Simulation summary

Crystal; Case; Functional; Magnetic moment from the spin density inside the O's atomic spheres at a simulation time of 65.53 fs [μB]
fluorinated monoclinic HfO2(001), with 7.6 bridging F per nm²; recoil ejection of O from the surface, 10.74 eV primary knock-on atom O, 0.21 Å deeper than the outermost atom, 2 O–Hf bonds to the slab, directed along the normal toward vacuum, 1.06 nm² cell, 0 K, one simulation; r²SCAN molecular dynamics; 1.35